{"compound": "GaAl₂As₃", "space_group": "P3m1", "system": "point defect Sb_As (next to 1 Al and 3 Ga), 1/12 substitution", "method": "r2SCAN meta-GGA", "lattice constant a [Å]": 4.042, "lattice constant c [Å]": 9.884, "mean distance from the doped site to its 4 nearest neighbours [Å]": 2.590, "change in volume per atom [%]": 2.098}
{"compound": "PtBi₂", "space_group": "P31m", "system": "point defect Pb_Bi (site 3 of 3), Pb doping level: 5.56%", "method": "DFT (PBE)", "lattice constant a [Å]": 6.698, "lattice constant c [Å]": 6.274, "mean distance from the doped site to its 3 nearest neighbours [Å]": 2.924, "change in volume per atom [%]": -0.084}